Si2H6* dissociation to 2 SiH3* on Mo(110) pre-covered with 8.9 Cl atoms/nm² (simulation cell of 1.12 nm² in the surface plane) was studied in harmonic transition-state theory on rev-vdW-DF2 (remark: this method missed its lab check on clean surfaces' barriers; the layer rearranges into a higher form than its reference, and a lower one may exist; any barrier to entering the layer is left out; only an estimate, as no saddle converged), where its log10 of the reactive uptake coefficient at 300 °C, excluding site blocking by the layer equals -13.9. the reaction AlH3(N(CH3)3)* → AlH2(N(CH3)3)* + H* on Ru(0001) precovered with 1.3 hfac per nm² (1.59 nm² cell, hfac: hexafluoroacetylacetonate) was studied in harmonic transition-state theory on RPBE//rev-vdW-DF2 (remark: may be too fast, as any rise to the separated fragments isn't counted), where its log10 of the reactive uptake coefficient at 300 °C, excluding site blocking by the layer equals 0.0. the reaction Rh(Me-amd)(CO)2* → Rh(CO)2* + Me-amd* on Rh(111) precovered with 11.4 Al per nm² (1.57 nm² cell, Me-amd: N,N'-dimethylacetamidinate) was studied in harmonic transition-state theory on optB88-vdW//rev-vdW-DF2 (remark: the same calculation in rev-vdW-DF2 missed its lab check on clean surfaces' barriers; the layer has a lower arrangement that the search missed; the surface itself rearranges; the search may have missed a lower arrangement of the layer; no saddle, as the path falls straight to the products; may be too fast, as any rise to the separated fragments isn't counted), where its log10 of the probability of reaction per surface impingement from the gas at 300 °C equals 0.0.